{"compound": "(110)-oriented Mo with a (2×1) superstructure of O in threefold hollows (one O per two surface Mo atoms)", "system": "reaction [C6H6N]* + MoO2Cl2 → Cl* + [C6H6N]MoO2Cl at a full inhibitor layer of aniline (bound by aniline → C6H6N* + ½ H2; 3.9 per nm²), 1.82 nm² surface unit cell, gas-phase pressure of 10 Pa", "method": "transition-state theory on optB88-vdW//r²SCAN+rVV10", "remark": "not checked against measurements; from a constrained structure, not a true saddle; with estimated vibrations", "Arrhenius E_a of the reaction from the adsorbed state at 400 °C [eV]": 1.52, "log10 of the rate constant from the adsorbed state in s⁻¹ at 400 °C": -0.4, "log10 of the backward rate constant (s⁻¹) at 400 °C": 3.2, "log10 of the reactive sticking coefficient at 400 °C": -13.2}
{"compound": "clean Cu(111)", "system": "reaction C8H18O3P* + H2O → OctPO3H2 + OH* at a full inhibitor layer of octylphosphonic acid (bound by OctPO3H2 → PC8H18O3* + ½ H2; 5.4 per nm²), 1.48 nm² surface unit cell, gas-phase pressure of 10 Pa", "method": "transition-state theory on r²SCAN+rVV10", "remark": "this method missed its lab check on layers' densities and losses; a higher saddle may lie on the way; an unconfirmed saddle; includes a rearrangement of the surface; other bonds change too; with estimated vibrations", "Arrhenius E_a of the reaction from the adsorbed state at 250 °C [eV]": 0.55, "log10 A (s⁻¹), reaction from the adsorbed state, 250 °C": 12.5, "log10 of the rate constant from the adsorbed state in s⁻¹ at 250 °C": 7.2}
{"compound": "bare W(110)", "system": "reaction SiH(NMe2)3 → Si(NMe2)3* + H* (SiH(NMe2)3 = tris(dimethylamino)silane) at a full inhibitor layer of aniline (bound by aniline → C6H6N* + ½ H2; 2.7 per nm²), 1.48 nm² cell, gas at 10 Pa", "method": "transition-state theory on r²SCAN+rVV10", "remark": "not checked against measurements; with estimated vibrations", "Arrhenius E_a of the reaction from the adsorbed state at 250 °C [eV]": 1.63, "log10 A (s⁻¹), reaction from the adsorbed state, 250 °C": 10.3, "log10 of the rate constant from the adsorbed state in s⁻¹ at 250 °C": -5.4, "log10 of the backward rate constant (s⁻¹) at 250 °C": -6.0, "log10 of the reactive sticking coefficient at 250 °C": -16.7}
{"compound": "amorphous HfO₂ surface with an OH density of 6.7 nm⁻²", "system": "reaction HfCl4 → HfCl3* + Cl* at a full inhibitor layer of benzoic acid (bound by PhCOOH + OH* → C7H5O2* + H2O; 5.0 per nm²), 1.19 nm² surface unit cell, gas-phase pressure of 10 Pa", "method": "transition-state theory on optB88-vdW//r²SCAN+rVV10", "remark": "not checked against measurements; a higher saddle may lie on the way; one patch of a glass that a learned potential made; with estimated vibrations", "Arrhenius E_a of the reaction from the adsorbed state at 250 °C [eV]": 2.90, "log10 of the rate constant from the adsorbed state in s⁻¹ at 250 °C": -17.0, "log10 of the backward rate constant (s⁻¹) at 250 °C": 10.6, "log10 of the forward turnover frequency in s⁻¹ at 250 °C, neglecting the reverse reaction": -25.0}